Computed values

formula  symmetry  system  method  remark  substitution energy E_sub [eV]
HfSTe  P3m1  As substituting for S, 1 in 9  PBE+D3(BJ)  -  1.9
Ga3AlN4  P3m1  C_{N} center (site 3 of 4), 1-in-16 replacement  SevenNet-l3i5 (machine-learned potential)  -  3.6
Mo2SeTe3  P3m1  Bi substituting for Se, 1 in 4  DFT (LDA)  doubtful: it includes the strain energy of another functional's geometry  1.8
TiN  I4/mmm  Sn_{Ti} center, biaxial ε_∥ = +2.25% on (001), doping level 1/16  DFT-PBE  doubtful  6.2
greenockite (CdS)  -  Au_{Cd} center, 1-in-18 replacement  BLYP  doubtful: it includes the strain energy of another functional's geometry  2.7
SnSi3  P-6m2  Sb_{Si} center (next to 4 Si), 1-in-24 replacement  DFT-PBE  doubtful  0.5
Al4Se3S  P3m1  Zn_{Al} center (site 2 of 4), 1-in-16 replacement  PBE+D3  doubtful: it includes the strain energy of another functional's geometry  1.0
Si2GeSn  R3m  B_{Si} center (next to 1 Ge and 3 Sn), 1-in-14 replacement  DFT-r2SCAN  -  0.7
In2NP  P3m1  O substituting for N, 1 in 9  MACE-MPA-0 (machine-learned potential)  -  -2.7
ReMoS2Te2  P3m1  Sb_{Te} center (next to 3 Re), 1-in-8 replacement  DFT (LDA)  doubtful: it includes the strain energy of another functional's geometry  -0.3
ZrSnO4  P-3m1  Cl_{O} center (next to 3 Sn), 1-in-16 replacement  r2SCAN+rVV10  doubtful: it includes the strain energy of another functional's geometry  2.5
C15 ZrMo2  Fd-3m  Y substituting for Zr, 1 in 8  DFT-r2SCAN  -  0.9
Ca2BiNbO6  Amm2  Sr_{Ca} center, 1-in-8 replacement  DFT-PBEsol  -  0.0
InAlO3  R3c  Si substituting for Al, 1 in 8  PET-OMat-S (machine-learned potential)  -  2.1
Be2YN2Br  P-6m2  Te_{Br} center, 1-in-4 replacement  DFT-r2SCAN  -  1.5
GaAlP2  R3m  Sn_{P} center (next to 3 Al and 1 Ga), in-plane biaxial strain of +4.5%, (0001) orientation (pseudocubic {111}), 1-in-14 substitution  DFT-PBEsol  -  2.3
FeIn2S4  I41/amd  Au substituting for Fe, 1 in 4  PET-OMat-S (machine-learned potential)  -  0.5
MgBi2TiS6  R3  Cd_{Bi} center (site 2 of 2), 1-in-6 replacement  DFT-PBE  doubtful: it includes the strain energy of another functional's geometry  0.5
ThPdSn  F-43m  La substituting for Th, 1 in 8  r2SCAN+rVV10  doubtful: it includes the strain energy of another functional's geometry  0.2
delta-WN  P-6m2  O substituting for N, 1 in 18  DFT-r2SCAN  doubtful: it includes the strain energy of another functional's geometry  -0.6
SnGe11  P3m1  B substituting for Ge (site 10 of 11), 1 in 44  PET-OMAD-S (machine-learned potential)  -  0.9
Ni6InAs  P4/mmm  Hg substituting for In, 1 in 4  PET-OMat-S (machine-learned potential)  -  1.1
KNaMg2As2  Pmm2  Si substituting for As (site 2 of 2), under -1.5% of biaxial strain in the (100) plane, 1 in 8  WC  doubtful: it includes the strain energy of another functional's geometry  2.5
pyrargyrite Ag3SbS3  -  Mg_{Sb} center, 1-in-4 replacement  MACE-MPA-0 (machine-learned potential)  -  -1.3
TiMoS2Se2  P-6m2  Br substituting for S, 1 in 8  DFT-r2SCAN  doubtful: it includes the strain energy of another functional's geometry  -0.5
Zr2AlC MAX phase  P63/mmc  B_{C} center, 1-in-8 replacement  MACE-MPA-0 (machine-learned potential)  -  0.9
BiSb3S3Te3  -  Mg_{Sb} center (site 2 of 3) in a sheet, 1-in-6 replacement  DFT-r2SCAN  -  -1.6
Li2TaNbO6  R3  Pd_{Li} center (site 1 of 2), 1-in-8 replacement  DFT-PBE  -  5.4
BaScGeH  P-6m2  Sr_{Ba} center, 1-in-8 replacement  PW91  doubtful: it includes the strain energy of another functional's geometry  0.0
NbSiC2  P3m1  Mo_{Nb} center (site 2 of 2), 1-in-8 replacement  PET-OMat-S (machine-learned potential)  -  0.5
BeGeAs2  R3m  B_{Be} center, 1-in-7 replacement  RPBE+D3  doubtful: it includes the strain energy of another functional's geometry  1.2
ferroelectric LiNbO3  -  Hg_{Li} center, 1-in-8 replacement  DFT-PBEsol  -  5.6